Within HSE06+D3, SiSSe in C2/m, no. 12 (-3% isotropic strain within the (001) plane) is found to have a distance from sulfur to the furthest atom in its first coordination sphere of 2.120 angstrom and a lattice strain Δd/d0 of the (001) planes of 0.651 %.
Within ωB97X, BaLaNO in R3m, no. 160 (+1% isotropic strain within the (10-10) plane) is found to have a computed electronic band gap of 6.69 eV.